Formula, Method, Energy relative to fcc [meV atom⁻¹]
body-centered cubic Ag, EAM (force field), 36.81